Computed values

## Li3Au3H4F2 (Cm)
r2SCAN meta-GGA results
remark: doubtful: the cell and its end members may not have kept one structure
energy of mixing from LiAuH2 and LiAuF2 in the R-3m structure: -61.12 meV/atom